Calculated properties

1. tetragonal Sc2RuGe2 (#127): r2SCAN meta-GGA Ru quadrupolar coupling constant C_Q (absolute value) 49.5 MHz, highest nuclear quadrupole resonance frequency of ruthenium 14.9 MHz, electric field gradient V_zz at Ge 7.86 ×10²¹ V/m², asymmetry parameter of the electric field gradient at Ge 0.16, Ge quadrupolar coupling constant C_Q (absolute value) 37.2 MHz, highest nuclear quadrupole resonance frequency of germanium 6.19 MHz
2. Sc5SbAs4 (I4/m): r2SCAN meta-GGA As quadrupolar coupling constant C_Q (absolute value) 12.7 MHz, highest nuclear quadrupole resonance frequency of arsenic 6.45 MHz
3. rhombohedral La2Al3Ge (#166): r2SCAN meta-GGA Al quadrupolar coupling constant C_Q (absolute value) 7.79 MHz, highest nuclear quadrupole resonance frequency of aluminum 2.14 MHz, electric field gradient V_zz at Ge 6.34 ×10²¹ V/m², asymmetry parameter of the electric field gradient at Ge 0.00, Ge quadrupolar coupling constant C_Q (absolute value) 30.1 MHz, highest nuclear quadrupole resonance frequency of germanium 5.01 MHz
4. tetragonal NaSrAcCl6 (#102): r2SCAN+rVV10 Sr quadrupolar coupling constant C_Q (absolute value) 19.4 MHz, highest nuclear quadrupole resonance frequency of strontium 3.17 MHz, electric field gradient V_zz at Ac 15.1 ×10²¹ V/m², asymmetry parameter of the electric field gradient at Ac 0.75